{"formula": "ScHf3N4", "sg": "Pm-3m", "case": "temperature: 1600", "xc": "PET-MAD", "difference between the highest and lowest coefficients of linear thermal expansion along the lattice axes over 300–1600 K, from molecular dynamics with a universal machine-learning interatomic potential [×10⁻⁶ K⁻¹]": 0.0}
{"formula": "SrLaNi8B2", "sg": "P6/mmm, hexagonal", "case": "temperature: 1600", "xc": "PET-MAD", "difference between the highest and lowest coefficients of linear thermal expansion along the lattice axes over 300–1600 K, from molecular dynamics with a universal machine-learning interatomic potential [×10⁻⁶ K⁻¹]": 4.2}